1. RuHF4 + BH3 → RuH2F3 + BH2F (gas-phase ligand exchange): ωB97X-D3(BJ) distance between the newly bonded B and F atoms in the second product 1.32 Å, MBO(B–F) for the new bond in the second product 1.21, B Hirshfeld charge (product 2) 0.26 e
2. the transition state of the gas-phase ligand exchange ZrF4 + BCl3 → ZrClF3 + BCl2F, singlet path, step 2 of 2: ωB97X-D3(BJ) r(B–F) for the bond made in the reaction 1.43 Å, MBO of the B–F bond that forms in the reaction 0.84